Computed values

TASK on r2SCAN+rVV10 geometries run on 2H-WSe2 (P63/mmc) with Sb on 1% of the Se sites (3.2×10²⁰ cm⁻³), bulk layered crystal, periodic array of neutral dopants, at the undoped r2SCAN+rVV10 lattice, no spin-orbit coupling (remark: the same calculation in HSE06 missed its lab check) finished: optical effective mass (undoped host with as many holes in rigid bands) = 0.819 m_e, unscreened plasma energy (undoped host with as many holes in rigid bands) = 0.737 eV
RPBE//rev-vdW-DF2 run on reaction Ir(MeCp)(chd)* → Ir(cyclo[CH2CHCHCHCHCH])(MeCp)* + H* on Ir(211) precovered with 1.6 (MeCp) per nm², 1.82 nm² cell, chd: 1,3-cyclohexadiene (remark: the clean surface's value is doubtful; it binds differently on the clean surface) finished: energy of the transition state less that on the clean surface, both relative to the gas = 3.23 eV
PBEsol on r2SCAN+rVV10 geometries run on wurtzite Al0.67Sc0.33N(0001) thin-film capacitor with its top and bottom Mo(110) electrodes shorted together, 8 cation planes thick, ordered alloy with zigzag chains of the rarer cation, bcc Mo strained to fit the film, abrupt single-domain model, with Hf in place of all the outermost cations at its top interface, polarized toward the top interface (remark: not checked against measurements) finished: out-of-plane electric field in the film (negative if it opposes the polarization) = 0.6 MV/cm
rev-vdW-DF2//r2SCAN+rVV10 run on InSb(110) clean surface, reaction In(CH3)3(g) → In(CH3)2* + CH3* (dissociative adsorption; In(CH3)2 goes to the Sb atom and CH3 to the In atom) at two bonded surface atoms (bare In and bare Sb), A = 1.80 nm² per surface cell (remark: not checked against measurements) finished: adsorption energy before reaction (negative if bound) = -0.60 eV, reaction energy (from the separated reactants to the product) = -1.08 eV
DD-r2SCAN run on 4H-CSi, arsenic–chlorine complex (As(Si)–Cl(C)), C_h plus Si_h, net spin 0 μB at charge +2, 1 μB at charge +1, metastable at charge +2 (remark: depends on the cell's size) finished: mass-weighted displacement ΔQ between the charge states (+2/+1) = 1.47 amu^½ Å, largest displacement of an atom between the charge states (+2/+1) = 0.25 Å
r²SCAN run on amorphous InZnO_x (In/Zn = 2/1), In atom (bonded to 5 O; 3.84 Å from the defect) at an O vacancy holding one H (charge -1; as H on metal; the missing O was bonded to 3 In; nearest metals In at 1.8 Å, In at 2.0 Å, In at 3.0 Å, In at 3.5 Å and Zn at 3.5 Å) (remark: not checked against measurements; a learned potential made the glass; it may ionize in a larger cell; metals trap two of the electrons, and in HSE06 such forms are almost never as stable as charge +1; includes a lasting rearrangement of the glass; without the cell's charged background, about 0.2 eV higher per unit of positive charge; with the core hole its sign may differ) finished: initial-state In 1s binding-energy shift (relative to its element's mean in the defect-free film) = 0.35 eV, initial-state In 1s binding-energy shift (relative to the same atom without the defect) = 0.07 eV
TASK on r2SCAN+rVV10 geometries run on shorted metal-ferroelectric-metal structure of Pca2_1 HfO2(001) with N-terminated HfN(111) as top and bottom electrodes, NaCl-type HfN strained onto a film of 8 cation planes, sharp-interface monodomain model, polarization relative to the cubic CaF₂-type structure (remark: not checked against measurements; the electrode is strained by up to 5.8%; an electrode reconstructed) finished: out-of-plane electric field in the film (negative if it opposes the polarization) = 1.4 MV/cm
harmonic transition-state theory on optB88-vdW//rev-vdW-DF2 run on reaction NH3* + Cl* → NH2* + HCl* on Ru(0001) precovered with 5.9 Cl per nm², in-plane cell area 1.02 nm² (remark: the same calculation in rev-vdW-DF2 missed its lab check on clean surfaces' barriers) finished: log10 of the forward rate constant in s⁻¹ (200 °C, per site at unit coverages) = -8.0, log10 of the forward rate constant in s⁻¹ (300 °C, per site at unit coverages) = -4.5, log10 of the forward rate constant in s⁻¹ (400 °C, per site at unit coverages) = -2.0, log10 of the backward rate constant in s⁻¹ (300 °C, per site at unit coverages) = 7.8
HSE06 run on OZn, sulfur–vacancy complex (S(O)–V(Zn)), charge +1, spin 1/2, about C1 symmetry, nucleus: O with 3 Zn at 1.94 to 1.96 Å, 2.44 Å from the atom with the most spin finished: net p spin on the atom (in its PAW sphere) = 0.243 electrons
HSE06 run on GeSi3 (P-4m2), Ce on Ge's site, an ordered alloy (remark: this method missed its lab check) finished: highest stable charge = 1 e, lowest stable charge = -1 e
PBEsol ΔSCF on r2SCAN+rVV10 geometries run on Si0.5Ge0.5(100)-(2×1) with the dangling bond of every dimer atom saturated by one H, N atom (in C4H12NSi; bonded to 2 C and Si) of the adsorbed product of the step Si-H* + SiH2(NEt2)2 → Si-SiH2(NEt2)* + HNEt2, surface coverage 0.82 nm⁻² (remark: its lab check passed, but had no case like this; one random arrangement of the alloy; the product may have lower forms) finished: core-level N 1s binding energy (from the vacuum level of the adsorbate-free surface, calibrated to one measured line) = 402.90 eV
DD-PBE0 on HSE06 geometries run on cubic In2O3, substitutional rhodium impurity at the indium site (Rh(In)), charge +2, spin 1, on the In site with 6 O at a mean 2.18 Å, about Ci symmetry, nucleus: In with 6 O at 2.12 to 2.28 Å, 3.35 Å from the atom with the most spin, mean of 2 alike (remark: the isotropic part lacks core polarization) finished: isotropic ¹¹⁵In hyperfine coupling a = -4.89 MHz, axial ¹¹⁵In hyperfine coupling b (A∥ = a + 2b) = 0.34 MHz
rev-vdW-DF2 run on hydroxylated α-cristobalite SiO2(101) (single silanols, 4.9 OH/nm²), band of the O-H stretch of OH bonded to Hf and Si (one mode per cell) at the reacting site after the step O-H* + Hf(OEt)4 → O-Hf(OEt)3* + EtOH, in-plane cell area of 1.6 nm² (remark: the product may have lower forms) finished: mean length of the stretching bonds = 0.980 Å
rev-vdW-DF2 run on bare rutile SnO2(110), ordered monolayer of the carboxylic acid C13H23F3O2 (R-COOH → RCOO* + H*, R = 12,12,12-trifluorododecyl, H* on a surface anion), 3.11 molecules per nm², 2 per cell (remark: not checked against measurements; sensitive to the slab's thickness) finished: reaction energy per molecule (from the uncoated surface and the gas, negative if favourable) = -3.26 eV, reaction energy per area (from the uncoated surface and the gas, negative if favourable) = -10.1 eV/nm²
r2SCAN-D4//rev-vdW-DF2 run on solid La(bipy)(hfac)3, ordered model of a disordered molecular solid, space group P-1, 4 formula units in the primitive cell, assumed isostructural with the terbium analog (remark: the same calculation in rev-vdW-DF2 missed its lab check on differences between like compounds) finished: static sublimation energy (no vibrations) = 168.5 kJ/mol, sublimation enthalpy at 298 K (estimated as the static energy minus 2RT) = 163.6 kJ/mol, D4 dispersion part of the static sublimation energy = 107.8 kJ/mol
r²SCAN run on TaSi2 (P6222), Sc migration by the vacancy mechanism, on Ta's site, paired with a vacancy of Ta (remark: not checked against measurements) finished: solute-vacancy binding energy (positive if they attract) = 0.14 eV
CCSD(T)//ωB97X-D3(BJ) run on the gas-phase protolysis SiBr(OH)3 + H2O → Si(OH)4 + HBr finished: reaction enthalpy at 298 K = -25.4 kJ/mol
PBE0-D3(BJ)/SMD//B3LYP-D4 run on oxidative attack of H2O2 on the Ge–Si bond of the GeH2F–SiH3 cluster model of SiGe in water, 3 additional explicit water molecules, 1 M etchant, stepwise oxidation (remark: this method missed its lab check; the change with temperature is unreliable; ωB97M-V's barriers for Ge and SiGe are far above those from measured etch rates) finished: log10 of the Eyring rate per bond in s⁻¹ (80 °C, 1 mol/L of etchant) = -3.4
harmonic transition-state theory on optB88-vdW//rev-vdW-DF2 run on reaction C2* → 2 C* on Al/Co-terminated CoAl(110) precovered with 3.3 I per nm², in-plane cell area 0.91 nm² (remark: the same calculation in rev-vdW-DF2 missed its lab check on clean surfaces' barriers; the barrier may be too high, as the path starts above the reactants' lowest state; the saddle has no imaginary mode on a rigid slab; the surface itself rearranges) finished: log10 of the forward rate constant in s⁻¹ (200 °C) = -8.1, log10 of the forward rate constant in s⁻¹ (300 °C) = -4.4, log10 of the forward rate constant in s⁻¹ (400 °C) = -1.9, log10 of the backward rate constant in s⁻¹ (300 °C, per site at unit coverages) = -4.4
RPBE run on Cl replacing N at the (11-21) twin boundary in TaN with the WC structure, solute concentration at the boundary of 1 atom/0.66 nm² (remark: not checked against measurements) finished: Rice-Wang change in the work of separation per solute atom (negative if embrittling) (solute left where the cleavage finds it) = -4.39 eV
r²SCAN run on NW2 (No. 141), vanadium hopping between interstitial positions finished: Bader charge of V (at the transition state) = 0.68 e, magnetic moment of V (at the transition state) = 0 μB, relaxation volume (at the transition state) = 19.1 Å³, shortest V-N distance (at the transition state) = 1.97 Å, shortest V-W distance (at the transition state) = 2.13 Å
rev-vdW-DF2 run on In substituting for one Si atom at a depth of 0.7 Å in Si/Ti-terminated TiSi(210), lattice constants b < c < a, In shifts off the site in the relaxed structure finished: height of In above the clean surface's top atoms = 0.24 Å, displacement of In from the lattice site = 0.91 Å, distance from In to the nearest Si = 2.53 Å, distance from In to the nearest Ti = 2.66 Å, Bader charge of In = -0.53 e, largest displacement of a host atom = 0.15 Å
HSE06 on r2SCAN geometries run on a-InGaZnO (In:Ga:Zn = 3:2:1), O atom (bonded to 1 In and 2 Ga; 2.44 Å from the defect) at an O vacancy (charge +2; the missing O was bonded to 1 In, 2 Ga and 1 Zn; nearest metals In at 2.3 Å, Zn at 2.4 Å, Ga at 2.6 Å, Ga at 2.7 Å and Ga at 3.1 Å) (remark: such values missed their lab check; a learned potential made the glass) finished: quadrupole coupling C_Q of ¹⁷O = 5.10 MHz
LDA run on rock salt Zn0.67Mg0.33O with S on 8.33% of the anion sites, 0 GPa, Zn32Mg16O44S4 quasirandom supercell, single configuration (remark: not checked against measurements) finished: lattice constant a = 4.279 Å